Calculated properties

ScAl<sub>3</sub>C<sub>3</sub>(10-14) (P6<sub>3</sub>/mmc) grown on GaN(10-10) (P6<sub>3</sub>mc), fit 4 was studied in r2SCAN+rVV10 with HSE06 band edges, where its ΔE<sub>v</sub> (ScAl<sub>3</sub>C<sub>3</sub> relative to GaN) equals 2.00 eV and its ΔE<sub>c</sub> (ScAl<sub>3</sub>C<sub>3</sub> relative to GaN) equals -0.472 eV.
Within r2SCAN+rVV10 with HSE06 band edges, Na<sub>2</sub>PtO<sub>2</sub>(011) (Immm) grown on HfO<sub>2</sub>(101) (P4<sub>2</sub>/nmc) is found to have a ΔE<sub>v</sub> (Na<sub>2</sub>PtO<sub>2</sub> relative to HfO<sub>2</sub>) of 3.20 eV and a ΔE<sub>c</sub> (Na<sub>2</sub>PtO<sub>2</sub> relative to HfO<sub>2</sub>) of 0.0892 eV.
Within r2SCAN+rVV10 with HSE06 band edges, 6H SiC(0001)B on Fd-3m ZnGa2O4(111) is found to have a ΔE<sub>v</sub> (SiC relative to ZnGa<sub>2</sub>O<sub>4</sub>) of 4.43 eV and a ΔE<sub>c</sub> (SiC relative to ZnGa<sub>2</sub>O<sub>4</sub>) of 2.93 eV.
LaYO<sub>3</sub>(100) (Pnma) grown on AgInSe<sub>2</sub>(110) (I-42d) was studied in r2SCAN+rVV10 with HSE06 band edges, where its ΔE<sub>v</sub> (LaYO<sub>3</sub> relative to AgInSe<sub>2</sub>) equals -1.69 eV and its ΔE<sub>c</sub> (LaYO<sub>3</sub> relative to AgInSe<sub>2</sub>) equals 3.78 eV.